{"formula": "gaseous Ti(C5Me5)", "case": "name: (pentamethylcyclopentadienyl)titanium", "xc": "ωB97M-V//ωB97X-D3(BJ)", "remark": "a ground state's spin is unsure", "Ti 4s character of the excess-electron orbital in the relaxed anion [%]": 75, "fraction of the relaxed anion's excess-electron orbital outside the occupied free-atom shells [%]": 17, "root-mean-square orbital radius r_rms of the excess electron (relaxed anion) [Å]": 3.0}